DFT results

Within r2SCAN+rVV10, ferroelectric t-BaTiO$_3$(001) (P4mm) between (001)-oriented iron plates with no voltage across them (16 cation planes thick, ending in TiO2 below and BaO above, bcc Fe strained to fit the film, abrupt single-domain model, polarized away from the top interface, planes counted from the interface that the polarization points away from) (remark: not checked against measurements) is found to have a cation–anion polar displacement along the film normal in cation plane 1 of 0.31 Å, a cation–anion polar displacement along the film normal in cation plane 2 of 0.12 Å, a cation–anion polar displacement along the film normal in cation plane 3 of 0.15 Å, a cation–anion polar displacement along the film normal in cation plane 4 of 0.14 Å, a cation–anion polar displacement along the film normal in cation plane 5 of 0.13 Å and a cation–anion polar displacement along the film normal in cation plane 6 of 0.14 Å.
a shorted capacitor of wurtzite Al$_{0.67}$Sc$_{0.33}$N (0001) on Mo(110) and under Al(111) (8 cation planes thick, ordered alloy with zigzag chains of the rarer cation, bcc Mo and fcc Al strained to fit the film, abrupt single-domain model, polarized away from the top interface, planes counted from the interface that the polarization points away from) was studied in r2SCAN+rVV10 (remark: not checked against measurements; an electrode reconstructed), where its cation–anion polar displacement along the film normal in cation plane 1 equals 0.50 Å, its cation–anion polar displacement along the film normal in cation plane 2 equals 0.52 Å, its cation–anion polar displacement along the film normal in cation plane 3 equals 0.53 Å, its cation–anion polar displacement along the film normal in cation plane 4 equals 0.52 Å, its cation–anion polar displacement along the film normal in cation plane 5 equals 0.52 Å and its cation–anion polar displacement along the film normal in cation plane 6 equals 0.52 Å.
Within r2SCAN+rVV10, a wurtzite Al$_{0.67}$Sc$_{0.33}$N(0001) capacitor with short-circuited Mo(110) electrodes (8 cation planes thick, ordered alloy with zigzag chains of the rarer cation, bcc Mo strained to fit the film, abrupt single-domain model, polarized from bottom to top, with one N moved from the film's outermost layer into the electrode at the bottom interface, one per 83 Å², neutral cell, planes counted from the interface that the polarization points away from) (remark: not checked against measurements) is found to have a cation–anion polar displacement along the film normal in cation plane 1 of 0.50 Å, a cation–anion polar displacement along the film normal in cation plane 2 of 0.51 Å, a cation–anion polar displacement along the film normal in cation plane 3 of 0.51 Å, a cation–anion polar displacement along the film normal in cation plane 4 of 0.52 Å, a cation–anion polar displacement along the film normal in cation plane 5 of 0.52 Å and a cation–anion polar displacement along the film normal in cation plane 6 of 0.52 Å.
Within r2SCAN+rVV10, a short-circuited Re(0001)/wurtzite Zn$_{0.67}$Mg$_{0.33}$O(0001)/Re(0001) capacitor (8 cation layers, zigzag-chain ordered alloy, hcp Re lattice-matched to the film, monodomain, layer 1 at the interface at the tail of P) (remark: not checked against measurements; an interface reacted) is found to have a cation–anion polar displacement along the film normal in cation plane 1 of 0.98 Å, a cation–anion polar displacement along the film normal in cation plane 2 of 0.63 Å, a cation–anion polar displacement along the film normal in cation plane 3 of 0.62 Å, a cation–anion polar displacement along the film normal in cation plane 4 of 0.62 Å, a cation–anion polar displacement along the film normal in cation plane 5 of 0.62 Å and a cation–anion polar displacement along the film normal in cation plane 6 of 0.62 Å.
a shorted metal/ferroelectric/metal capacitor with a tetragonal PbTiO$_3$ (001) film (space group P4mm) between a SrO-ended SrRuO$_3$(001) bottom contact and an Al(001) top contact (17 cation planes thick, ending in TiO2, cubic perovskite SrRuO3 and fcc Al strained to fit the film, abrupt single-domain model, polarized away from the top interface, reached by spontaneous reversal from the opposite polarity, planes counted from the interface that the polarization points away from) was studied in r2SCAN+rVV10 (remark: not checked against measurements; an electrode reconstructed), where its cation–anion polar displacement along the film normal in cation plane 1 equals 0.44 Å, its cation–anion polar displacement along the film normal in cation plane 2 equals 0.52 Å, its cation–anion polar displacement along the film normal in cation plane 3 equals 0.37 Å, its cation–anion polar displacement along the film normal in cation plane 4 equals 0.49 Å, its cation–anion polar displacement along the film normal in cation plane 5 equals 0.35 Å and its cation–anion polar displacement along the film normal in cation plane 6 equals 0.46 Å.
Within r2SCAN+rVV10, a metal-ferroelectric-metal stack of (111)-oriented Pca2_1 Hf$_{0.5}$Zr$_{0.5}$O$_2$ and Rh(111) electrodes at zero bias (6 cation planes thick, ordered alloy, fcc Rh strained to fit the film, abrupt single-domain model, polarization counted from cubic fluorite, with 1/2 O added and 1/2 H added for each outermost cation at its top interface, polarized toward the top interface, planes counted from the interface that the polarization points away from) (remark: not checked against measurements) is found to have a cation–anion polar displacement along the film normal in cation plane 1 of 0.16 Å, a cation–anion polar displacement along the film normal in cation plane 2 of 0.20 Å, a cation–anion polar displacement along the film normal in cation plane 3 of 0.19 Å, a cation–anion polar displacement along the film normal in cation plane 4 of 0.19 Å, a cation–anion polar displacement along the film normal in cation plane 5 of 0.19 Å and a cation–anion polar displacement along the film normal in cation plane 6 of 0.24 Å.